DFT results

We ran r²SCAN on 4H-SiC (space group P6₃mc) in which Sn replaces 6.25% of the C atoms (3.0×10²¹ cm⁻³) (periodic array of neutral dopants, site beside 4 Si (hexagonal), at the undoped r2SCAN lattice, site symmetry 3m, no spin-orbit coupling) (remark: not checked against measurements; another form is close in energy, and other methods may prefer it; the doped cell is a semimetal; the conduction band edge is ill-defined) and found that its shift on doping of the lowest level into which the conduction band edge splits is -2.753 eV, its spectral weight of the lowest level into which the conduction band edge splits is 9 %, its shift on doping of the second-lowest level into which the conduction band edge splits is -0.182 eV, its spectral weight of the second-lowest level into which the conduction band edge splits is 15 %, its shift on doping of the third-lowest level into which the conduction band edge splits is -0.095 eV and its spectral weight of the third-lowest level into which the conduction band edge splits is 29 %.
When the F-43m InP host with carbon incorporated at 3.12% of the indium lattice positions (6.1×10²⁰ cm⁻³) (periodic array of neutral dopants, at the undoped r2SCAN+rVV10 lattice, site symmetry 3m, no spin-orbit coupling) is calculated with r²SCAN (remark: not checked against measurements; another form is close in energy, and other methods may prefer it), the shift on doping of the lowest level into which the conduction band edge splits (minority spin) is -0.255 eV, the spectral weight of the lowest level into which the conduction band edge splits (minority spin) is 61 %, the shift on doping of the second-lowest level into which the conduction band edge splits (minority spin) is 0.050 eV, the spectral weight of the second-lowest level into which the conduction band edge splits (minority spin) is 11 %, the shift on doping of the third-lowest level into which the conduction band edge splits (minority spin) is 0.487 eV and the spectral weight of the third-lowest level into which the conduction band edge splits (minority spin) is 20 %.
We ran TASK on r²SCAN geometries on Ge (Fd-3m) with As on 1.56% of the Ge sites (6.8×10²⁰ cm⁻³) (periodic array of neutral dopants, at the undoped r2SCAN lattice, no spin-orbit coupling, conduction band edge taken at L) (remark: not checked against measurements) and found that its shift on doping of the lowest level into which the conduction band edge splits is -0.380 eV, its spectral weight of the lowest level into which the conduction band edge splits is 13 %, its shift on doping of the second-lowest level into which the conduction band edge splits is -0.048 eV and its spectral weight of the second-lowest level into which the conduction band edge splits is 84 %.
When 4H-SiC (P63mc) doped with 7.6×10²⁰ cm⁻³ P (1.56% of the C sublattice) (periodic array of neutral dopants, site beside 4 Si (hexagonal), at the undoped r2SCAN lattice, site symmetry 3m, no spin-orbit coupling) is calculated with TASK on r²SCAN geometries (remark: not checked against measurements; another form is close in energy, and other methods may prefer it), the shift on doping of the lowest level into which the conduction band edge splits is -0.244 eV, the spectral weight of the lowest level into which the conduction band edge splits is 30 %, the shift on doping of the second-lowest level into which the conduction band edge splits is -0.038 eV and the spectral weight of the second-lowest level into which the conduction band edge splits is 66 %.
We ran TASK on r²SCAN geometries on SiGe (F-43m) with Bi on 3.12% of the Si sites (7.3×10²⁰ cm⁻³) (ordered alloy, periodic array of neutral dopants, at the undoped r2SCAN lattice, no spin-orbit coupling) (remark: not checked against measurements) and found that its shift on doping of the lowest level into which the conduction band edge splits is -0.109 eV, its spectral weight of the lowest level into which the conduction band edge splits is 77 %, its shift on doping of the second-lowest level into which the conduction band edge splits is 0.053 eV and its spectral weight of the second-lowest level into which the conduction band edge splits is 17 %.
We ran TASK on r²SCAN geometries on the F-43m InP host with oxygen incorporated at 1.56% of the phosphorus lattice positions (3.1×10²⁰ cm⁻³) (periodic array of neutral dopants, at the undoped r2SCAN+rVV10 lattice, no spin-orbit coupling) (remark: not checked against measurements; its carriers are neither clearly free nor bound; the conduction band edge is ill-defined) and found that its shift on doping of the lowest level into which the conduction band edge splits (minority spin) is -0.630 eV, its spectral weight of the lowest level into which the conduction band edge splits (minority spin) is 34 %, its shift on doping of the second-lowest level into which the conduction band edge splits (minority spin) is 0.201 eV and its spectral weight of the second-lowest level into which the conduction band edge splits (minority spin) is 61 %.
We ran HSE06 on r²SCAN geometries on GaAs (space group F-43m) doped with N to 1.4×10²¹ cm⁻³ (6.25% substitution of As) (periodic array of neutral dopants, at the undoped r2SCAN lattice, no spin-orbit coupling) (remark: not checked against measurements) and found that its shift on doping of the lowest level into which the conduction band edge splits is -0.751 eV, its spectral weight of the lowest level into which the conduction band edge splits is 74 %, its shift on doping of the second-lowest level into which the conduction band edge splits is 0.940 eV, its spectral weight of the second-lowest level into which the conduction band edge splits is 10 %, its shift on doping of the third-lowest level into which the conduction band edge splits is 1.579 eV and its spectral weight of the third-lowest level into which the conduction band edge splits is 12 %.
When 4H-SiC (P63mc) with N on 1.56% of the C sites (7.6×10²⁰ cm⁻³) (periodic array of neutral dopants, site beside 4 Si (quasi-cubic), at the undoped r2SCAN lattice, site symmetry 3m, no spin-orbit coupling) is calculated with r²SCAN (remark: not checked against measurements; another form is close in energy, and other methods may prefer it), the shift on doping of the lowest level into which the conduction band edge splits is -0.250 eV, the spectral weight of the lowest level into which the conduction band edge splits is 29 %, the shift on doping of the second-lowest level into which the conduction band edge splits is -0.010 eV and the spectral weight of the second-lowest level into which the conduction band edge splits is 66 %.
When monoclinic Ga₂O₃ (β phase, C2/m) with a substitutional Sb density of 9.5×10²⁰/cm³ (2.5% of the Ga lattice sites) (periodic array of neutral dopants, site beside 6 O, at the undoped r2SCAN lattice, site symmetry m, no spin-orbit coupling) is calculated with HSE06 on r²SCAN geometries (remark: not checked against measurements; the conduction band edge is ill-defined), the shift on doping of the lowest level into which the conduction band edge splits is -1.635 eV, the spectral weight of the lowest level into which the conduction band edge splits is 26 %, the shift on doping of the second-lowest level into which the conduction band edge splits is 0.348 eV and the spectral weight of the second-lowest level into which the conduction band edge splits is 73 %.
When SiGe (space group F-43m) doped with N to 1.5×10²¹ cm⁻³ (6.25% substitution of Si) (ordered alloy, periodic array of neutral dopants, at the undoped r2SCAN lattice, no spin-orbit coupling) is calculated with HSE06 on r²SCAN geometries (remark: not checked against measurements; its carriers are neither clearly free nor bound; the conduction band edge is ill-defined), the shift on doping of the lowest level into which the conduction band edge splits (minority spin) is -0.339 eV, the spectral weight of the lowest level into which the conduction band edge splits (minority spin) is 28 %, the shift on doping of the second-lowest level into which the conduction band edge splits (minority spin) is 0.178 eV and the spectral weight of the second-lowest level into which the conduction band edge splits (minority spin) is 68 %.
We ran TASK on r²SCAN geometries on the F-43m InAs host with germanium incorporated at 3.7% of the indium lattice positions (6.6×10²⁰ cm⁻³) (periodic array of neutral dopants, at the undoped r2SCAN+rVV10 lattice, no spin-orbit coupling) (remark: not checked against measurements; its carriers are neither clearly free nor bound; the conduction band edge is ill-defined) and found that its shift on doping of the lowest level into which the conduction band edge splits is -0.317 eV, its spectral weight of the lowest level into which the conduction band edge splits is 75 %, its shift on doping of the second-lowest level into which the conduction band edge splits is 0.560 eV and its spectral weight of the second-lowest level into which the conduction band edge splits is 23 %.
When SiGe (space group F-43m) doped with Bi to 1.5×10²¹ cm⁻³ (6.25% substitution of Si) (ordered alloy, periodic array of neutral dopants, at the undoped r2SCAN lattice, no spin-orbit coupling) is calculated with LAK on r²SCAN geometries (remark: not checked against measurements), the shift on doping of the lowest level into which the conduction band edge splits is -0.151 eV, the spectral weight of the lowest level into which the conduction band edge splits is 83 %, the shift on doping of the second-lowest level into which the conduction band edge splits is 0.310 eV and the spectral weight of the second-lowest level into which the conduction band edge splits is 13 %.
When 4H-SiC (space group P6₃mc) in which Ga replaces 6.25% of the Si atoms (3.0×10²¹ cm⁻³) (periodic array of neutral dopants, site beside 4 C (hexagonal), at the undoped r2SCAN lattice, site symmetry 3m, no spin-orbit coupling) is calculated with TASK on r²SCAN geometries (remark: not checked against measurements; another form is close in energy, and other methods may prefer it; its carriers are neither clearly free nor bound), the shift on doping of the lowest level into which the conduction band edge splits is 0.061 eV, the spectral weight of the lowest level into which the conduction band edge splits is 26 %, the shift on doping of the second-lowest level into which the conduction band edge splits is 0.151 eV, the spectral weight of the second-lowest level into which the conduction band edge splits is 47 %, the shift on doping of the third-lowest level into which the conduction band edge splits is 0.474 eV and the spectral weight of the third-lowest level into which the conduction band edge splits is 17 %.
When SiC (polytype 3C, space group F-43m, dopant Sb, C-site dopant occupancy 3.12%, concentration 1.5×10²¹ cm⁻³) (periodic array of neutral dopants, at the undoped r2SCAN lattice, no spin-orbit coupling) is calculated with HSE06 on r²SCAN geometries (remark: not checked against measurements), the shift on doping of the lowest level into which the conduction band edge splits is -0.601 eV, the spectral weight of the lowest level into which the conduction band edge splits is 31 %, the shift on doping of the second-lowest level into which the conduction band edge splits is 0.058 eV and the spectral weight of the second-lowest level into which the conduction band edge splits is 66 %.
When 2H-WSe₂ (P63/mmc) containing 2.0×10²¹ cm⁻³ substitutional N_Se defects (6.25% of Se sites) (bulk layered crystal, periodic array of neutral dopants, at the undoped r2SCAN+rVV10 lattice, no spin-orbit coupling) is calculated with TASK on r²SCAN+rVV10 geometries (remark: not checked against measurements; its carriers are neither clearly free nor bound), the shift on doping of the lowest level into which the conduction band edge splits is 0.087 eV, the spectral weight of the lowest level into which the conduction band edge splits is 44 %, the shift on doping of the second-lowest level into which the conduction band edge splits is 0.240 eV, the spectral weight of the second-lowest level into which the conduction band edge splits is 20 %, the shift on doping of the third-lowest level into which the conduction band edge splits is 0.351 eV and the spectral weight of the third-lowest level into which the conduction band edge splits is 15 %.
When 4H-SiC (P63mc) doped with 7.6×10²⁰ cm⁻³ Ge (1.56% of the C sublattice) (periodic array of neutral dopants, site beside 4 Si (quasi-cubic), at the undoped r2SCAN lattice, site symmetry 3m, no spin-orbit coupling) is calculated with TASK on r²SCAN geometries (remark: not checked against measurements; another form is close in energy, and other methods may prefer it), the shift on doping of the lowest level into which the conduction band edge splits is -0.043 eV, the spectral weight of the lowest level into which the conduction band edge splits is 27 %, the shift on doping of the second-lowest level into which the conduction band edge splits is -0.003 eV and the spectral weight of the second-lowest level into which the conduction band edge splits is 61 %.
We ran TASK on r²SCAN geometries on 4H-SiC (P63mc) doped with 7.6×10²⁰ cm⁻³ Sb (1.56% of the C sublattice) (periodic array of neutral dopants, site beside 4 Si (hexagonal), at the undoped r2SCAN lattice, site symmetry 3m, no spin-orbit coupling) (remark: not checked against measurements; another form is close in energy, and other methods may prefer it) and found that its shift on doping of the lowest level into which the conduction band edge splits is -0.430 eV, its spectral weight of the lowest level into which the conduction band edge splits is 25 %, its shift on doping of the second-lowest level into which the conduction band edge splits is 0.004 eV and its spectral weight of the second-lowest level into which the conduction band edge splits is 72 %.
When V-substituted 2H-MoSe₂ (P63/mmc, 12.5% of the Mo sublattice, 2.0×10²¹ dopants/cm³) (bulk layered crystal, periodic array of neutral dopants, at the undoped r2SCAN+rVV10 lattice, no spin-orbit coupling) is calculated with r²SCAN on r²SCAN+rVV10 geometries (remark: not checked against measurements), the shift on doping of the lowest level into which the conduction band edge splits (minority spin) is 0.100 eV, the spectral weight of the lowest level into which the conduction band edge splits (minority spin) is 82 %, the shift on doping of the second-lowest level into which the conduction band edge splits (minority spin) is 0.216 eV and the spectral weight of the second-lowest level into which the conduction band edge splits (minority spin) is 13 %.
When SiGe (space group F-43m) doped with N to 1.5×10²¹ cm⁻³ (6.25% substitution of Ge) (ordered alloy, periodic array of neutral dopants, at the undoped r2SCAN lattice, site symmetry 3m, no spin-orbit coupling) is calculated with HSE06 on r²SCAN geometries (remark: not checked against measurements; another form is close in energy, and other methods may prefer it), the shift on doping of the lowest level into which the conduction band edge splits (minority spin) is -0.190 eV, the spectral weight of the lowest level into which the conduction band edge splits (minority spin) is 52 %, the shift on doping of the second-lowest level into which the conduction band edge splits (minority spin) is 0.227 eV and the spectral weight of the second-lowest level into which the conduction band edge splits (minority spin) is 31 %.
We ran LAK on r²SCAN geometries on Ge (Fd-3m) doped with 0.781 at.% substitutional Te (3.4×10²⁰ cm⁻³) (periodic array of neutral dopants, at the undoped r2SCAN lattice, no spin-orbit coupling, conduction band edge taken at L) (remark: not checked against measurements; its carriers are neither clearly free nor bound) and found that its shift on doping of the lowest level into which the conduction band edge splits is -0.331 eV, its spectral weight of the lowest level into which the conduction band edge splits is 14 %, its shift on doping of the second-lowest level into which the conduction band edge splits is -0.032 eV, its spectral weight of the second-lowest level into which the conduction band edge splits is 77 %, its shift on doping of the third-lowest level into which the conduction band edge splits is 0.213 eV and its spectral weight of the third-lowest level into which the conduction band edge splits is 7 %.
We ran LAK on r²SCAN geometries on SiC (polytype 3C, space group F-43m, dopant Sb, C-site dopant occupancy 6.25%, concentration 3.0×10²¹ cm⁻³) (periodic array of neutral dopants, at the undoped r2SCAN lattice, no spin-orbit coupling) (remark: not checked against measurements) and found that its shift on doping of the lowest level into which the conduction band edge splits is -1.305 eV, its spectral weight of the lowest level into which the conduction band edge splits is 30 %, its shift on doping of the second-lowest level into which the conduction band edge splits is 0.107 eV and its spectral weight of the second-lowest level into which the conduction band edge splits is 66 %.
When the F-43m GaAs host with germanium incorporated at 3.12% of the gallium lattice positions (6.9×10²⁰ cm⁻³) (periodic array of neutral dopants, at the undoped r2SCAN lattice, no spin-orbit coupling) is calculated with TASK on r²SCAN geometries (remark: not checked against measurements; its carriers are neither clearly free nor bound; the conduction band edge is ill-defined), the shift on doping of the lowest level into which the conduction band edge splits is -0.317 eV, the spectral weight of the lowest level into which the conduction band edge splits is 49 %, the shift on doping of the second-lowest level into which the conduction band edge splits is 0.086 eV and the spectral weight of the second-lowest level into which the conduction band edge splits is 48 %.
When Ge (Fd-3m) doped with 1.85 at.% substitutional Te (8.1×10²⁰ cm⁻³) (periodic array of neutral dopants, at the undoped r2SCAN lattice, no spin-orbit coupling, conduction band edge taken at L) is calculated with HSE06 on r²SCAN geometries (remark: not checked against measurements), the shift on doping of the lowest level into which the conduction band edge splits is -0.273 eV, the spectral weight of the lowest level into which the conduction band edge splits is 82 %, the shift on doping of the second-lowest level into which the conduction band edge splits is 0.320 eV and the spectral weight of the second-lowest level into which the conduction band edge splits is 17 %.
We ran r²SCAN on r²SCAN+rVV10 geometries on 2H-WS2 (P63/mmc) with Cl on 6.25% of the S sites (2.3×10²¹ cm⁻³) (bulk layered crystal, periodic array of neutral dopants, at the undoped r2SCAN+rVV10 lattice, no spin-orbit coupling) (remark: not checked against measurements) and found that its shift on doping of the lowest level into which the conduction band edge splits is -0.426 eV, its spectral weight of the lowest level into which the conduction band edge splits is 22 %, its shift on doping of the second-lowest level into which the conduction band edge splits is -0.199 eV, its spectral weight of the second-lowest level into which the conduction band edge splits is 30 %, its shift on doping of the third-lowest level into which the conduction band edge splits is -0.081 eV and its spectral weight of the third-lowest level into which the conduction band edge splits is 30 %.